Simulation summary

Calculations on CdS (P63mc) (wurtzite structure, in tension along [0001], other stresses relaxed) with DFT-r2SCAN yield a stored elastic energy at 1% elongation of 0.5 meV/atom, a stored elastic energy at 2.5% elongation of 3.3 meV/atom, a stored elastic energy at 5% elongation of 13.3 meV/atom, a stored elastic energy at 7.5% elongation of 30.2 meV/atom, a stored elastic energy at 10% elongation of 54.0 meV/atom and a stored elastic energy at 12.5% elongation of 84.2 meV/atom.

Calculations on Ge on Si's site near the interface of HfO2/SiO2 on Si(001) (1.2 Å into the amorphous SiO2 from interface 2, the first interface of SiO2 with HfO2, at a site bonded to 4 O, Fermi level at the VBM of Si, against Ge and Si) with DFT-r2SCAN (remark: one site in one model; includes a wider rearrangement of the stack; not checked against measurements) yield an E_f (q = -1) of 4.74 eV and an E_f (q = -2) of 4.50 eV.

Calculations on a rutile TiO2 supercell (16 formula units) with 3 P and 1 Li substituting for Ti atoms (lowest-energy arrangement identified, unstressed, P1, a ≤ b in the ideal rutile setting, single-domain constant-strain response at 0 K) with r²SCAN+rVV10 with PBEsol's Born charges and ε∞ (remark: this method missed its lab check; the rutile cell can't hold a distortion that may lower it; the cell is polar, so this may be a frozen ferroelectric's response; undoped rutile TiO2 comes out much too soft) yield an average static permittivity ⟨ε_s⟩ of 43.0, a static dielectric constant along a of 36.6, an ε_b(0) of 42.0 and a c-axis static κ of 50.2.

With transition-state theory with Eckart tunneling on PBE0-D3(BJ)//ωB97X-D3(BJ), we obtain for the gas-phase protolysis Ti(CH3O)F3 + CH3OH → Ti(CH3O)2F2 + HF (remark: the same calculation in ωB97M-V missed its lab check on rates) a log10 of the high-pressure-limit rate constant (cm³ molecule⁻¹ s⁻¹) at 100 °C of -17.2, a log10 of the high-pressure-limit rate constant (cm³ molecule⁻¹ s⁻¹) at 200 °C of -16.5, a log10 of the high-pressure-limit rate constant (cm³ molecule⁻¹ s⁻¹) at 300 °C of -16.1 and a log10 of the high-pressure-limit rate constant (cm³ molecule⁻¹ s⁻¹) at 400 °C of -15.8.

With r²SCAN+rVV10, we obtain for Ru_Ge in cristobalite-like GeSe2 (No. 122) (remark: this charge state isn't settled) a net atomic charge of Ru from Bader analysis, defect charge state -2 of 0.48 e.

Calculations on the gas-phase protolysis WH2Cp2 + (CH3)2NNH2 → WH(CH3N(CH3)NH)Cp2 + H2 with ωB97M-V//ωB97X-D3(BJ) (remark: this method missed its lab check on transition metals' reaction enthalpies) yield a Δ_rH(298 K) of 41.5 kJ mol⁻¹, a Δ_rG(100 °C, 1 bar) of 63.6 kJ mol⁻¹, a Δ_rG(200 °C, 1 bar) of 69.5 kJ mol⁻¹, a Δ_rG(300 °C, 1 bar) of 75.1 kJ mol⁻¹ and a Δ_rG(400 °C, 1 bar) of 80.5 kJ mol⁻¹.

With r²SCAN on r²SCAN+rVV10 geometries, we obtain for an O atom (in C2H7GaNO; bonded to H and Ga; accepting an H bond from O) of the adsorbed product of the step O-Ga(NMe2)2* + H2O → O-Ga(NMe2)(OH)* + HNMe2 (earlier: Ga(NMe2)3 monomer binds at O-H and loses NMe2 as HNMe2) on amorphous InGaZnO4 with a surface OH density of 6.9 nm⁻² (surface coverage 0.86 nm⁻²) (remark: one small patch, and a learned potential made the glass; the surface is metastable, as it has a lower form; the product may have lower forms) a Q_Bader of O (ground state) of -1.27 e, a net Bader charge of the core-ionized oxygen atom, core-hole charge included of -0.82 e and an extra electrons in the adsorbate's Bader volumes with the core hole relative to the ground state (overestimate of charge transfer) of 0.22.

With DFT-PBEsol, we obtain for polar orthorhombic (Pca21) HfO2 with Sr on 6.25% of the cation sites and compensating vacancies on 3.12% of the O sites ((001) film at +2% biaxial strain, one quasi-random Hf30Sr2O62 cell, uniform polarization reversal with oxygen crossing the cation planes, through Pbcm) (remark: not checked against measurements) a barrier height for polarization switching of 146.1 meV per formula unit, an energy difference between the reversed and initial states at fixed dopant positions of 0.0 meV per formula unit and a P_s = ΔP/2 along the c axis of 66.1 μC/cm2.

With DFT-r2SCAN, we obtain for an added argon atom in amorphous Ta2N (in one cell, at the most stable site, with nearby atoms Ta 2.65, Ta 2.84, N 2.88, N 2.89, Ta 2.93, N 3.02, Ta 3.10, Ta 3.13, Ta 3.23 Å away) (remark: a most stable site has a host atom moved to another place, and a lower one may have been missed; a learned potential made the glass) a ν_min of the three Ar modes (host fixed) of 106 cm-1, a ν_2 of Ar (fixed host, ν_1 ≤ ν_2 ≤ ν_3) of 137 cm-1 and a highest of the three normal-mode frequencies of argon in a rigid host of 192 cm-1.

With DFT-r2SCAN, we obtain for an O atom (bonded to 3 In; to 3 In and 1 Zn without the defect; 1.99 Å from the defect) at interstitial H (charge +1; as a hydroxyl; nearest metals Ga at 2.4 Å, In at 2.5 Å, Zn at 2.6 Å, Zn at 2.7 Å and In at 3.2 Å) in a-InGaZnO (In:Ga:Zn = 2:1:3) (remark: not checked against measurements; a learned potential made the glass; includes a lasting rearrangement of the glass; without the cell's charged background, about 0.2 eV higher per unit of positive charge; with the core hole its sign may differ) an O 1s binding energy shift in the initial-state approximation, relative to the O mean in the pristine film of -0.50 eV and an initial-state contribution to the O 1s binding energy shift, referenced to the same atom with no defect present of -0.14 eV.

Calculations on atomic O adsorbed on Si-terminated tetragonal MoSi2(112) precovered with 9.7 CO per nm² (1.24 nm² cell) with rev-vdW-DF2 (remark: the surface itself rearranges; an adsorbed state may be short-lived; the layer has a lower arrangement that the search missed; may include a further rebuilding of the surface) yield a net atoms-in-molecules (AIM) charge of the adsorbate of -1.59 e, a ΔΦ_ads of -0.24 eV and a highest-frequency harmonic mode of the adsorbate of 592 cm-1.

With DD-PBE0 on HSE06 geometries, we obtain for Rh_In in cubic In2O3 (charge +2, spin 1, on the In site with 6 O at a mean 2.18 Å, about Ci symmetry, nucleus: O with 4 In at 2.10 to 2.29 Å, 3.99 Å from the atom with the most spin, mean of 2 alike) a ¹⁷O isotropic hyperfine coupling constant of -2.68 MHz, an anisotropic ¹⁷O hyperfine coupling constant b (A∥ = a + 2b) of -1.56 MHz, a ¹⁷O quadrupole coupling constant of -1.60 MHz and a spin density integrated over the atom's Voronoi cell of 0.030 electrons.

Calculations on the nearest metal to an H on metal at an O vacancy holding one H (charge +1) in a-InGaZnO (In:Ga:Zn = 5:1:3) with r²SCAN ΔSCF (remark: not checked against measurements; a learned potential made the glass; without the cell's charged background, about 0.2 eV higher per unit of positive charge) yield a Ga 2p ⟨ΔE_b⟩ over 5 Ga sites (zero at the mean Ga binding energy of the film without defects) of 0.40 eV, a minimum Ga 2p core-level binding-energy shift over 5 Ga sites (relative to the Ga mean in the defect-free film) of 0.19 eV and a Ga 2p BE shift vs. the defect-free film's Ga mean (highest of 5 sites occupied by Ga) of 0.69 eV.

With DFT-r2SCAN, we obtain for the Mg_Si–C_i complex in 4H-SiC (cubic-like Si lattice site (k), N↑ − N↓ = 0 at charge +2 and 1 at charge +1 (moments in μB), local-minimum but not lowest-energy structure at charge +2) (remark: it has rearranged away from the named sites; the same atoms are lower as another defect; such barriers missed their lab check, and real ones can be far lower) a non-radiative electron-capture barrier by Marcus theory, starting from charge state +2 of 2.35 eV, a classical thermal barrier for hole capture from the 1D configuration-coordinate model, starting charge state +1 of 0.10 eV and a ΔE_b for h⁺ capture (Marcus), initial charge state +1 of 0.10 eV.

Calculations on the ligand transfer F* + SiCl4 → Cl* + SiFCl3, which hands Cl to a top Li atom (originally bonded to 5 F) on LiF(100) (1.18 nm² surface cell) with transition-state theory on HSE06-D3(BJ)//r²SCAN+rVV10 (remark: r2SCAN+rVV10 missed its lab check on barriers; a higher saddle may lie on the way; a lower path may exist; the saddle covers only a later part of the step) yield a base-10 logarithm of the forward rate per unoccupied site in s⁻¹, from the gas at 1 Torr, 150 °C of -3.1, a base-10 logarithm of the forward rate per unoccupied site in s⁻¹, from the gas at 1 Torr, 250 °C of -2.3, a base-10 logarithm of the forward rate per unoccupied site in s⁻¹, from the gas at 1 Torr, 350 °C of -1.7, a log10 of the rate coefficient in s⁻¹ for crossing the activation barrier from the adsorbed state, 150 °C of 0.7, a log10 of the rate coefficient in s⁻¹ for crossing the activation barrier from the adsorbed state, 250 °C of 2.8 and a log10 of the rate coefficient in s⁻¹ for crossing the activation barrier from the adsorbed state, 350 °C of 4.3.

With PBEsol on rescaled r²SCAN geometries, we obtain for a freestanding 1.01-nm-thick (110)-oriented thin film of AlNb3 (No. 223) (atomic layers: 11, termination: Nb on Al (both faces), unrelaxed first interlayer spacing: 0.92 Å, temperature: 300 K, current direction: [001]) (remark: not checked against measurements; functionals differ widely on its moments) a width-normalized ballistic conductance at ΔE_F = -0.2 eV of 6.25 G₀/nm, a width-normalized ballistic conductance at ΔE_F = -0.1 eV of 6.69 G₀/nm, a width-normalized ballistic conductance at ΔE_F = +0.1 eV of 6.30 G₀/nm and a width-normalized ballistic conductance at ΔE_F = +0.2 eV of 4.40 G₀/nm.

With rev-vdW-DF2, we obtain for an ordered monolayer of the carboxylic acid C13H10O2 (R-COOH → RCOO* + ½ H2, R = biphenyl-4-yl) on unmodified aluminum (111) (surface density 4.15 molecules per nm², 2 in each cell) (remark: not checked against measurements; a thicker slab binds a little more weakly) a reaction energy per molecule relative to the uncoated surface and gas-phase molecules (negative = favorable) of -2.45 eV and a monolayer formation energy per unit area from the uncoated surface and the gas (negative if favourable) of -10.2 eV/nm².

Calculations on P on Si's site in ZrSiO4 (I41/amd) (charge -1, Cs symmetry, atom: the defect's P, with 3 O and 1 Si as neighbours) with RPBE at r²SCAN's lattice yield an ω_E (stiffest axis, all other atoms clamped) of 705 cm-1.

Calculations on Sc diffusion by exchange with a vacancy in HfB2 (No. 191) (at a Hf lattice site with a paired Hf vacancy, rich limits bounded by the pure elements or by spontaneously forming vacancies, no competing compounds included) with RPBE on r²SCAN geometries (remark: the same calculation in r2SCAN missed its lab check; may not be converged with the cell's size; diffusion in real samples may be far faster) yield an activation energy of diffusion with equilibrium vacancies, Hf-rich of 10.70 eV and an activation energy of diffusion with equilibrium vacancies, B-rich of 7.77 eV.

With HSE06 on r²SCAN geometries, we obtain for a Zn atom (bonded to 4 O; 3.21 Å from the defect) at an O vacancy holding one H (charge +1; as H on metal; the missing O was bonded to 1 In and 3 Zn; nearest metals Zn at 1.7 Å, Zn at 2.2 Å, In at 2.2 Å, Zn at 2.5 Å and Zn at 3.2 Å) in amorphous In-Zn oxide (In:Zn = 1:3) (remark: such values missed their lab check; a learned potential made the glass) a nuclear quadrupole coupling constant C_Q of ⁶⁷Zn of 25.6 MHz.

With one-shot HSE06 on r²SCAN+rVV10 orbitals and geometries, we obtain for a free-standing (111) film of 6 cation layers cut from cubic (fluorite, Fm-3m) CeO2 (1×2 cell, bare, doped with 2 La for Ce and 1 O vacancy per 102 Å² cell, dopants in the outermost cation layer) (remark: not checked against measurements; the k-mesh can miss a band edge) an ionization energy of the surface near the dopants of 6.95 eV and an IE (face away from the dopants) of 7.15 eV.

Calculations on Os_Hf in baddeleyite-type HfO2 (charge +3, spin 1/2, about C1 symmetry, nucleus: O with 1 Os at 1.83 Å and 2 Hf at 2.27 to 2.28 Å, 1.83 Å from the atom with the most spin) with PBEsol on HSE06 geometries yield a ¹⁷O isotropic hyperfine coupling constant of -0.04 MHz, an anisotropic ¹⁷O hyperfine coupling constant b (A∥ = a + 2b) of -11.0 MHz, a ¹⁷O quadrupole coupling constant of 5.42 MHz and a spin density integrated over the atom's Voronoi cell of 0.055 electrons.

With HSE06 on r²SCAN geometries, we obtain for a Ga atom (with a share of the trapped electrons; neighbours O at 1.86, 1.87 and 1.89 Å; nearest metal Ga at 2.49 Å; 5.09 Å from the defect) at interstitial H (charge -1; as a hydroxyl; nearest metals Zn at 2.3 Å, Ga at 2.6 Å, In at 2.7 Å, In at 2.7 Å and In at 2.8 Å) in a-InGaZnO (In:Ga:Zn = 1:2:1) (remark: such values missed their lab check; a learned potential made the glass; metals trap two of the electrons, and in HSE06 such forms are almost never as stable as charge +1; includes a lasting rearrangement of the glass) a ⁷¹Ga quadrupole coupling C_Q (eQV_zz/h) of -21.6 MHz and a quadrupolar asymmetry parameter η_Q of 0.16.

With r²SCAN with semicore states, we obtain for a Zn atom (bonded to 4 O at 1.92 to 2.05 Å) in amorphous gallium-zinc oxide (2:1 Ga:Zn) (defect-free, melt-quenched sample 4) (remark: such values missed their lab check; a learned potential made the glass) a nuclear quadrupole coupling constant C_Q of ⁶⁷Zn of -11.0 MHz.